compound, symmetry, method, remark, ΔHf [eV per atom], measured
Be3Al, P-6m2, PBEsol, -, 0.3, -
MnFePt, Cm, PBE, -, 0.0, -
SnGe3S4, Pm, PBEsol, -, -0.3, -
BiAlPAs, P3m1, TPSS, -, -0.1, -
α-quartz germania, -, MACE-MPA-0 (machine-learned potential), -, -1.8, formation enthalpy -131.7 kcal/mol (quartz type)
NbRe3S4Te4, R3m, PBEsol, -, -0.5, -
lead manganese tungstate (Pb2MnWO6), R-3m, PBE+U, -, -1.9, -
Co3Ni3Cd2N2, P-4m2, PBEsol, -, -0.1, -
Ta5Nb2Ru7, P4/mmm, PBEsol, -, -0.3, -
Ag3Ti5, Amm2, PBE, doubtful: it includes the strain energy of another functional's geometry, 0.0, -
SnPb3SSe2Te, Pmm2, PBEsol, -, -0.5, -
YScInN3, Imm2, PET-OMAD-S (machine-learned potential), -, -1.2, -
MoCo2, Fd-3m, SevenNet-0 (machine-learned potential), -, -0.1, -
FePtNi2, P2/m, PBEsol, -, -0.1, -
ZrRe2O8, P-3m1, r²SCAN, doubtful: it includes the strain energy of another functional's geometry, -2.0, -
In2AlGaSe6, R3, MACE-MPA-0 (machine-learned potential), -, -0.5, -